Calculated properties

* La3O4Br (P4/mmm, #123): DFT (r2SCAN) volume 20.1 A^3/atom
* CaAu2Te2 (P-3m1, #164): optPBE-vdW volume 29.8 A^3/atom
* Ge2Si (I41/amd, #141), -1% (110) biaxial strain: PET-MAD-S 1.6 (machine-learned potential) volume 21.6 A^3/atom
* CsK2TlCl4 (P2/m, #10): OFR2 volume 32.7 A^3/atom